Simulation summary

Q: What does r²SCAN+rVV10 give for NaLiZn₂Br₆ (sodium lithium zinc bromide) (space group #15)?
A: The mean atomic volume is 26.8 Å³ per atom.

Task: estimate the r²SCAN+rVV10 result for C17H13N3O (space group P-1).
Answer: mean atomic volume 9.6 Å³ per atom

Task: estimate the r²SCAN+rVV10 result for NaCuScTe₃ (sodium copper scandium telluride) (space group #11).
Answer: mean atomic volume 27.2 Å³ per atom

Task: estimate the r2SCAN result for the V-Pd-Pt compound VPd₅Pt₂ (space group #55).
Answer: mean atomic volume 14.7 Å³ per atom

Task: estimate the r2SCAN result for the Zr-Ag-Bi compound Zr₆AgBi (space group #69).
Answer: mean atomic volume 22.5 Å³ per atom

Task: estimate the r2SCAN result for SrAlOsO₅ (strontium aluminum osmium oxide) (space group #15).
Answer: mean atomic volume 12.8 Å³ per atom

Task: estimate the r2SCAN result for the Y-Au-Zn compound YAu₂Zn (space group #62).
Answer: mean atomic volume 19.8 Å³ per atom

Q: What does r²SCAN+rVV10 give for RbMgBr₃ (rubidium magnesium bromide) (space group #194)?
A: The mean atomic volume is 30.4 Å³ per atom.

Task: estimate the r2SCAN result for Ti₆CuP₂ (titanium copper phosphide) (space group #189).
Answer: mean atomic volume 14.9 Å³ per atom

Q: What does r2SCAN give for NaAcTc2O8 (space group I-4)?
A: The mean atomic volume is 14.5 Å³ per atom.

Q: What does r2SCAN give for the Ni-Cu-Zn compound Ni₂Cu₃Zn₃ (space group #47)?
A: The mean atomic volume is 11.7 Å³ per atom.

Q: What does r2SCAN give for HfPtZn11 (space group C2/m)?
A: The mean atomic volume is 14.7 Å³ per atom.

Task: estimate the r2SCAN result for Bi1 C1 F1 O3 (space group #189).
Answer: mean atomic volume 11.8 Å³ per atom

Q: What does r²SCAN+rVV10 give for Rb₄FeS₄ (rubidium iron sulfide) (space group #137)?
A: The mean atomic volume is 31.3 Å³ per atom.

Task: estimate the r2SCAN result for NbGaSb (niobium gallium antimonide) (space group #129).
Answer: mean atomic volume 19.3 Å³ per atom

Task: estimate the r2SCAN result for the Ti-Pd-Pt compound Ti₃PdPt₂ (space group #65).
Answer: mean atomic volume 15.4 Å³ per atom

Task: estimate the r2SCAN result for the Sr-Sc-In compound SrScIn₂ (space group #123).
Answer: mean atomic volume 27.3 Å³ per atom

Task: estimate the r2SCAN result for the Hf-Fe-Ga compound Hf₃FeGa₃ (space group #12).
Answer: mean atomic volume 17.5 Å³ per atom

Task: estimate the r²SCAN+rVV10 result for Cm2SiCl2 (space group P-3m1).
Answer: mean atomic volume 27.3 Å³ per atom

Q: What does r2SCAN give for the Cu-In compound Cu₄In (space group #87)?
A: The mean atomic volume is 13.4 Å³ per atom.

Task: estimate the r2SCAN result for the Y-Au-Ga compound Y₂Au₃Ga₅ (space group #36).
Answer: mean atomic volume 19.0 Å³ per atom

Task: estimate the r2SCAN result for Ta₄GaP (tantalum gallium phosphide) (space group #124).
Answer: mean atomic volume 16.1 Å³ per atom

Task: estimate the r2SCAN result for Y₂Rh₃Ge (yttrium rhodium germanide) (space group #166).
Answer: mean atomic volume 17.6 Å³ per atom

Q: What does r²SCAN+rVV10 give for Ge1 Pb2 Sr1 Te4 (space group #10)?
A: The mean atomic volume is 33.1 Å³ per atom.